Ti2NbCuAl4 (Pmmm, No. 47) by DFT (PBEsol) => formation energy -0.38 eV/atom
Sb3GaP4 (P3m1, No. 156) by DFT-LDA (remark: doubtful: it relaxed to a cell whose proportions differ from the given one's by over 8%) => formation energy 0.17 eV/atom
TiW (P4/nmm, No. 129) by r2SCAN meta-GGA => resistivity times mean free path, ρλ (in the basal plane) 5.555 10⁻¹⁶ Ω m², resistivity times mean free path, ρλ (along c) 10.30 10⁻¹⁶ Ω m²
Ge2Si (P3m1, No. 156), -0.75% (0001) biaxial strain by GW (G0W0@HSE06) => calculated smallest direct gap 1.833 eV
Na2Li2TiO4 (C2/m) by mBEEF => calculated smallest direct gap 3.045 eV
B3 beryllium sulfide, biaxially strained by +2% in the (110) plane, cell otherwise fixed by G0W0+BSE => refractive index at 589 nm with excitons 2.452
InSb2 (P-3m1) by PBEsol+D3 => volume 27.3 Å³/atom
cubic indium oxide, biaxially strained by +3% in the (111) plane, cell otherwise fixed by r2SCAN meta-GGA => mean distance to the nearest neighbour 2.179 Å, shortest distance from O to its first shell of neighbours 2.153 Å, longest distance from O to its first shell of neighbours 2.287 Å
Cu2AgAlS4 (I-42m) by TASK => density of states within about 0.2 eV of the Fermi level 0.730 states/eV per atom
In4N2PSb (Cm, No. 8) by DFT (PBEsol) => volume 21.8 Å³/atom
Sr2Ag2SeTeF2 (P4mm, No. 99) by DFT (PBEsol) => lowest optical phonon at the zone centre (negative if imaginary) 52.37 cm⁻¹
NbIrCo (P63/mmc, No. 194), under an applied pressure of 4 GPa by DFT (PBEsol) => volume 13.4 Å³/atom
Ca2MgS3 (Cc, No. 9), lattice parameters set to Ca2MgSe3 values by DFT (PBEsol) (remark: without LO-TO splitting) => highest zone-center phonon 250 cm-1
Ba2TaNO3 (Cmcm, No. 63) by DFT (PBEsol) (remark: doubtful) => mean electronic relative permittivity 6.038, long-wavelength refractive index (mean over directions) 2.457
WRu3Al2 (P4/mmm, No. 123) by PET-OMat-S (machine-learned potential) => bulk modulus 220 GPa
Ba2AlBiO6 (Fm-3m, No. 225), lattice parameters set to Ba2ScBiO6 values by rMS-RPBEl => calculated band gap 0.00 eV